Relaxed structures from a DFT study of these cases:
- Mg on Ga's site with added H near the interface of pseudomorphic Al0.25Ga0.75N on GaN(0001)
- Mg on Ga's site near the interface of pseudomorphic Al0.25Ga0.75N on GaN(0001)

They can include metastable forms and reference structures, such as a clean host or a free molecule. Learned potentials proposed many of the starting structures, and made any amorphous part.

A periodic cell (Al20Ga139HMgN160), relaxed in HSE06:
321
Lattice="12.7344 0 0 0 11.0283 0 0 0 25.7721" pbc="T T T"
N 0.002 1.839 0.713
N 3.18 1.836 0.668
N 6.369 1.841 0.705
N 9.549 1.839 0.661
N 1.589 4.594 0.703
N 4.778 4.593 0.705
N 7.957 4.594 0.708
N 11.143 4.593 0.705
N 3.184 7.357 0.713
N 6.369 7.351 0.661
N 9.549 7.353 0.705
N 12.733 7.355 0.668
N 1.593 10.108 0.715
N 4.771 10.106 0.712
N 7.961 10.109 0.705
N 11.143 10.106 0.712
Ga 1.596 0.917 1.343
Ga 4.773 0.923 1.325
Ga 7.963 0.922 1.33
Ga 11.134 0.923 1.326
Ga -0.001 3.679 1.34
Ga 3.183 3.673 1.327
Ga 6.368 3.676 1.344
Ga 9.549 3.67 1.331
Ga 1.586 6.433 1.326
Ga 4.783 6.435 1.327
Ga 7.954 6.435 1.332
Ga 11.143 6.435 1.327
Ga 0.003 9.187 1.343
Ga 6.369 9.182 1.327
Ga 9.548 9.188 1.34
Ga 3.18 9.192 1.356
N 1.593 0.914 3.309
N 4.779 0.923 3.278
N 7.961 0.919 3.286
N 11.135 0.923 3.279
N 3.184 3.679 3.281
N 6.369 3.675 3.295
N 9.549 3.673 3.287
N 12.733 3.681 3.29
N 1.589 6.428 3.278
N 4.784 6.431 3.281
N 7.957 6.433 3.289
N 11.138 6.432 3.281
N 0.005 9.191 3.308
N 3.179 9.192 3.316
N 6.372 9.184 3.28
N 9.547 9.187 3.289
Ga 3.194 1.845 3.914
Ga 6.37 1.837 3.926
Ga 9.548 1.838 3.93
Ga 12.723 1.844 3.911
Ga 1.592 4.593 3.926
Ga 4.778 4.595 3.924
Ga 7.96 4.596 3.928
Ga 11.138 4.595 3.924
Ga 3.186 7.337 3.909
Ga 12.732 7.339 3.914
Ga 6.369 7.352 3.929
Ga 9.549 7.351 3.927
Ga 4.789 10.115 3.909
Ga 7.959 10.109 3.924
Ga 11.132 10.114 3.911
Ga 1.591 10.109 3.973
N 6.371 1.837 5.882
N 9.548 1.838 5.884
N 3.208 1.858 5.86
N 12.71 1.858 5.859
N 1.592 4.59 5.883
N 4.785 4.592 5.878
N 7.96 4.595 5.884
N 11.133 4.593 5.879
N 3.192 7.317 5.856
N 12.727 7.32 5.86
N 6.369 7.354 5.885
N 9.549 7.354 5.884
N 4.807 10.12 5.855
N 7.96 10.112 5.878
N 11.116 10.119 5.858
N 1.594 10.108 5.981
Ga 4.78 0.921 6.52
Ga 7.959 0.918 6.523
Ga 11.139 0.92 6.521
Ga 1.591 1.018 6.479
Ga 3.193 3.688 6.525
Ga 6.371 3.672 6.523
Ga 9.547 3.673 6.523
Ga 12.725 3.688 6.525
Ga 1.592 6.428 6.521
Ga 4.787 6.42 6.525
Ga 7.96 6.432 6.523
Ga 11.131 6.422 6.526
Ga 3.274 9.137 6.474
Ga 12.65 9.14 6.48
Ga 6.381 9.192 6.525
Ga 9.539 9.191 6.526
N 1.591 1.044 8.421
N 3.302 9.12 8.415
N 12.629 9.128 8.422
Mg 1.603 10.104 8.354
N 4.773 0.918 8.476
N 7.959 0.919 8.479
N 11.144 0.918 8.478
N 3.196 3.695 8.479
N 6.372 3.668 8.481
N 9.545 3.669 8.479
N 12.721 3.695 8.482
N 1.591 6.437 8.476
N 4.792 6.415 8.478
N 7.96 6.429 8.479
N 11.127 6.418 8.479
N 6.388 9.192 8.478
N 9.535 9.192 8.482
Ga 0.007 1.846 9.107
Ga 3.175 1.848 9.105
Ga 6.365 1.832 9.114
Ga 9.552 1.834 9.112
Ga 1.592 4.599 9.109
Ga 4.785 4.593 9.117
Ga 7.96 4.593 9.115
Ga 11.13 4.595 9.117
Ga 3.198 7.349 9.103
Ga 6.369 7.355 9.108
Ga 9.549 7.354 9.112
Ga 12.722 7.354 9.105
Ga 4.781 10.099 9.104
Ga 7.959 10.112 9.118
Ga 11.143 10.099 9.107
H 1.508 10.151 10.306
N 3.18 1.841 11.071
N 6.364 1.834 11.075
N 9.55 1.836 11.07
N 12.733 1.839 11.076
N 1.592 4.599 11.074
N 4.776 4.596 11.077
N 7.96 4.596 11.075
N 11.133 4.595 11.077
N 3.184 7.349 11.073
N 6.366 7.354 11.068
N 9.548 7.351 11.075
N 12.729 7.352 11.072
N 4.776 10.111 11.073
N 7.954 10.114 11.078
N 11.142 10.11 11.077
N 1.577 10.117 11.306
Ga 4.77 0.921 11.713
Ga 7.959 0.922 11.713
Ga 11.14 0.92 11.714
Ga 3.185 3.681 11.711
Ga 6.367 3.674 11.702
Ga 9.547 3.671 11.713
Ga 12.729 3.683 11.7
Ga 1.587 6.436 11.711
Ga 4.78 6.431 11.711
Ga 7.955 6.434 11.71
Ga 11.137 6.43 11.713
Ga 3.227 9.164 11.735
Ga 6.369 9.189 11.711
Ga 9.542 9.191 11.701
Ga 1.591 0.987 11.767
Ga 12.674 9.155 11.769
N 1.619 0.95 13.71
N 4.741 0.937 13.677
N 7.987 0.937 13.676
N 11.111 0.937 13.678
N 3.182 3.644 13.676
N 9.548 3.641 13.676
N 6.365 3.676 13.652
N 12.731 3.678 13.652
N 1.559 6.452 13.677
N 4.803 6.452 13.674
N 7.926 6.451 13.674
N 11.169 6.45 13.677
N 3.186 9.188 13.673
N 6.364 9.157 13.675
N 9.547 9.191 13.652
N 12.721 9.15 13.711
Al 3.188 1.845 14.292
Ga 6.365 1.84 14.291
Al 9.547 1.839 14.278
Ga 12.724 1.848 14.306
Ga 1.588 4.595 14.292
Ga 4.776 4.596 14.291
Ga 7.955 4.595 14.29
Ga 11.14 4.595 14.292
Ga 3.182 7.348 14.301
Al 12.73 7.344 14.293
Al 6.365 7.353 14.277
Ga 9.547 7.354 14.291
Ga 1.59 10.109 14.304
Ga 4.776 10.111 14.301
Ga 7.957 10.109 14.292
Ga 11.129 10.112 14.307
N 3.185 1.841 16.183
N 9.549 1.838 16.174
N 6.366 1.873 16.248
N 1.56 4.577 16.25
N 4.804 4.579 16.248
N 7.927 4.578 16.247
N 11.17 4.578 16.249
N 12.732 7.349 16.184
N 6.365 7.353 16.172
N 9.549 7.388 16.249
N 7.987 10.092 16.249
N 12.73 1.875 16.259
N 3.182 7.385 16.255
N 1.62 10.092 16.256
N 4.744 10.093 16.255
N 11.107 10.094 16.259
Al 6.365 3.676 16.846
Ga 1.597 0.925 16.855
Ga 4.769 0.924 16.857
Ga 7.964 0.923 16.851
Ga 11.131 0.925 16.858
Ga 3.183 3.671 16.855
Ga 9.548 3.668 16.851
Al 12.732 3.679 16.852
Ga 1.583 6.435 16.858
Ga 4.782 6.437 16.853
Ga 7.949 6.438 16.85
Ga 11.145 6.436 16.855
Al 3.182 9.19 16.851
Ga 6.366 9.182 16.853
Al 9.546 9.19 16.851
Ga 12.731 9.181 16.855
N 6.365 3.676 18.739
N 12.733 3.678 18.743
N 3.182 9.19 18.742
N 9.548 9.19 18.742
N 1.623 0.939 18.811
N 4.742 0.938 18.812
N 7.99 0.938 18.808
N 11.108 0.938 18.813
N 3.182 3.64 18.811
N 9.549 3.639 18.808
N 1.558 6.452 18.812
N 4.807 6.452 18.809
N 7.925 6.452 18.807
N 11.172 6.452 18.811
N 6.365 9.153 18.809
N 12.732 9.153 18.811
Al 3.182 1.839 19.412
Ga 6.366 1.846 19.412
Al 9.549 1.839 19.412
Ga 12.733 1.846 19.414
Ga 1.583 4.591 19.415
Ga 4.781 4.592 19.412
Ga 7.95 4.591 19.41
Ga 11.147 4.591 19.413
Ga 3.183 7.36 19.413
Al 6.366 7.352 19.411
Ga 9.548 7.36 19.413
Al 12.732 7.352 19.412
Ga 1.597 10.106 19.413
Ga 4.767 10.105 19.413
Ga 7.964 10.106 19.413
Ga 11.133 10.105 19.413
N 3.182 1.838 21.301
N 9.55 1.838 21.3
N -0.001 7.353 21.301
N 6.366 7.352 21.3
N -0.001 1.875 21.37
N 6.366 1.875 21.369
N 1.558 4.577 21.372
N 4.806 4.577 21.369
N 7.925 4.576 21.367
N 11.173 4.577 21.37
N 3.182 7.39 21.37
N 9.55 7.389 21.369
N 1.623 10.091 21.37
N 4.742 10.091 21.37
N 7.99 10.091 21.369
N 11.109 10.091 21.37
Ga 1.598 0.923 21.973
Ga 4.766 0.923 21.973
Ga 7.965 0.923 21.971
Ga 11.134 0.923 21.973
Ga 3.183 3.667 21.972
Al 6.366 3.676 21.971
Ga 9.549 3.668 21.971
Al 12.733 3.676 21.973
Ga 1.583 6.438 21.973
Ga 4.781 6.438 21.972
Ga 7.95 6.437 21.97
Ga 11.149 6.438 21.972
Ga -0.001 9.182 21.973
Al 3.182 9.191 21.974
Ga 6.365 9.182 21.972
Al 9.55 9.19 21.973
N 1.625 0.938 23.929
N 4.74 0.938 23.929
N 7.992 0.939 23.925
N 11.108 0.938 23.93
N 3.183 3.635 23.927
N 9.549 3.637 23.925
N 6.367 3.676 23.863
N 12.733 3.675 23.865
N 1.557 6.454 23.929
N 4.808 6.453 23.927
N 7.924 6.452 23.925
N 11.177 6.453 23.928
N 0 9.151 23.929
N 3.182 9.191 23.867
N 6.365 9.151 23.927
N 9.551 9.19 23.865
Ga 0.001 1.842 24.531
Al 3.182 1.837 24.54
Ga 6.367 1.843 24.526
Al 9.549 1.838 24.536
Ga 1.587 4.592 24.525
Ga 4.78 4.592 24.526
Ga 7.954 4.593 24.528
Ga 11.145 4.592 24.526
Al -0.001 7.354 24.54
Ga 3.183 7.359 24.531
Al 6.367 7.351 24.535
Ga 9.549 7.356 24.526
Ga 1.595 10.107 24.533
Ga 4.769 10.105 24.531
Ga 7.963 10.107 24.526
Ga 11.139 10.105 24.531
